{"formula": "otherwise H-covered Si(001)-2×1", "case": "band of the scissor of SiH2 bonded to Cl and Ge (one mode per cell) at the reacting site after the step SiH2Cl2(g) → SiH2Cl* + Cl* (at the two atoms of one dimer (bare Si and bare Ge)), 2.4 nm² cell", "xc": "PBEsol", "remark": "the product may have lower forms", "harmonic frequency ω [1/cm]": 872}